{"compound": "ThRu3Si2", "space_group": "P6/mmm", "method": "SCAN", "remark": "doubtful: it includes the strain energy of another functional's geometry", "formation energy [eV per atom]": -0.78}
{"compound": "zincblende Si0.5Sn0.5", "method": "PET-MAD-S 1.6 (machine-learned potential)", "formation energy [eV per atom]": 0.16}